Relaxed structures from a DFT study of Mg on Si's site next to P on Si's site in SiC (P63mc); 4H polytype, on the Si site with 4 C at 1.88 to 1.89 Å

They can include metastable forms, forms that only their symmetry keeps from distorting, and reference structures, such as a clean host or a free molecule. Many lattices were held, and may come from another functional. Learned potentials proposed many of the starting structures, and made any amorphous part.

A supercell with the defect (80 C, 1 Mg, 1 P and 78 Si atoms, charge -1), relaxed in r2SCAN:
160
Lattice="-6.1558 10.6622 0 7.6948 -2.6655 -10.0772 -12.3116 -5.3311 0" pbc="T T T"
Si -9.224 -0.002 -10.076
Si -6.171 -0.014 -10.068
Si -3.06 0.003 -10.072
Si 0.004 -0.001 -10.076
Si -7.688 2.655 -10.074
C -4.614 2.663 -8.262
C -6.156 -5.326 -8.187
C -3.082 -5.331 -8.188
C -7.696 -2.665 -8.189
C -4.617 -2.664 -8.19
C -1.538 -2.667 -8.191
C 1.543 -2.665 -8.192
C 4.62 -2.664 -8.191
C -9.229 0 -8.185
C -6.157 -0.005 -8.185
C -3.076 0 -8.189
C 0.003 0.002 -8.187
C 3.077 0 -8.192
C -10.77 2.667 -8.188
C -7.695 2.667 -8.192
C -1.537 2.67 -8.19
C 1.537 2.669 -8.191
C -6.155 5.33 -8.195
C 0.003 5.334 -8.188
C -3.072 5.333 -8.013
Si -4.619 -6.22 -7.559
Si -6.156 -3.553 -7.556
Si -3.077 -3.553 -7.557
Si 0.011 -3.554 -7.564
Si -7.699 -0.892 -7.552
Si -4.614 -0.892 -7.554
Si -1.532 -0.89 -7.559
Si 1.54 -0.896 -7.561
Si 4.614 -0.896 -7.565
Si -9.237 1.777 -7.557
Si -6.161 1.775 -7.574
Si -3.063 1.78 -7.571
Si -0.003 1.78 -7.559
Si 3.073 1.774 -7.563
Si -7.691 4.45 -7.562
Si 1.533 4.448 -7.559
Si -4.595 4.471 -7.559
Si -0.006 7.107 -7.561
Si -1.552 4.459 -7.542
Si -3.075 7.092 -7.546
C -7.698 -6.218 -5.668
C -9.238 -3.556 -5.669
C -6.155 -3.551 -5.663
C -3.08 -3.552 -5.664
C -10.768 -0.888 -5.661
C -7.694 -0.889 -5.661
C -4.616 -0.89 -5.664
C -1.539 -0.888 -5.667
C 1.537 -0.886 -5.661
C -12.312 1.778 -5.657
C -9.233 1.778 -5.66
C -6.151 1.782 -5.684
C -3.084 1.787 -5.679
C -0.001 1.776 -5.662
C -10.775 4.443 -5.664
C -7.7 4.444 -5.668
C -4.637 4.426 -5.654
C -6.151 7.105 -5.668
C -1.518 4.435 -5.639
C -3.076 7.13 -5.638
Si -6.161 -5.332 -5.053
Si -3.077 5.331 -5.061
Si -7.698 -2.67 -5.041
Si -4.615 -2.666 -5.017
Si -1.533 -2.669 -5.043
Si -12.307 -0.001 -5.031
Si -9.231 -0.001 -5.035
Si -6.152 0.004 -5.045
Si -3.078 0.006 -5.045
Si -0.001 0 -5.037
Si 3.077 -0.001 -5.042
Si -13.852 2.67 -5.033
Si -10.775 2.667 -5.036
Si -7.692 2.67 -5.044
Si -4.62 2.667 -5.035
Si -1.536 2.67 -5.035
Si 1.537 2.666 -5.04
Si -9.235 5.334 -5.04
Si -6.158 5.328 -5.037
Si -4.614 8 -5.033
C -10.777 -2.666 -3.152
C -7.704 -2.676 -3.162
C -6.154 0.011 -3.171
C -3.077 0.012 -3.171
C -7.692 2.667 -3.157
C -12.321 5.323 -3.174
C -9.234 5.33 -3.156
C -3.079 5.331 -3.157
C -7.685 7.992 -3.169
C -9.233 -5.333 -3.146
C -4.618 -2.668 -3.126
C -12.307 0.003 -3.143
C -9.231 -0.001 -3.145
C -0.001 -0.001 -3.147
C -13.845 2.666 -3.139
C -10.772 2.669 -3.14
C -4.617 2.664 -3.149
C -1.541 2.664 -3.148
C -6.159 5.333 -3.148
C -4.617 7.997 -3.145
Si -10.774 -4.443 -2.52
Si -7.684 -4.447 -2.537
Si -12.315 -1.777 -2.518
Si -9.235 -1.783 -2.514
Si -6.177 -1.762 -2.504
Si -3.051 -1.762 -2.505
Si -13.852 0.885 -2.522
Si -10.77 0.889 -2.515
Si -7.687 0.89 -2.514
Si -4.614 0.883 -2.521
Si -1.542 0.889 -2.511
Si -15.39 3.55 -2.517
Si -12.313 3.561 -2.525
Si -9.226 3.557 -2.514
Si -6.154 3.555 -2.52
Si -3.079 3.555 -2.521
Si -10.787 6.195 -2.515
Si -7.7 6.226 -2.522
Si -4.617 6.219 -2.522
Si -6.156 8.881 -2.511
C -6.317 -1.682 -0.697
C -10.834 6.002 -0.67
C -9.062 8.983 -0.697
C -10.755 -4.441 -0.625
C -12.316 -1.766 -0.624
C -9.265 -1.793 -0.621
C -13.852 0.887 -0.625
C -10.778 0.897 -0.621
C -7.702 0.915 -0.622
C -4.613 0.888 -0.629
C -1.516 0.924 -0.619
C -15.379 3.549 -0.621
C -9.216 3.539 -0.62
C -12.334 3.575 -0.597
C -6.155 3.558 -0.625
C -3.08 3.558 -0.625
C -13.793 6.183 -0.612
C -7.714 6.226 -0.628
C -4.619 6.219 -0.624
C -6.116 8.881 -0.618
Si -13.848 -2.653 0
Si -10.786 -2.664 0.001
Si -7.682 -2.635 -0.011
Si -12.311 0.002 0
Si -9.227 -0.001 -0.005
Si -6.169 -0.01 -0.018
Si -3.054 -0.008 -0.017
Si -4.618 2.658 -0.006
Si -18.462 5.329 -0.004
P -12.288 5.311 -0.023
Si -9.253 5.314 -0.004
Si -6.17 5.336 -0.005
Si -3.085 5.328 -0.001
Mg -10.769 8.011 -0.025
Si -7.691 8.024 -0.014
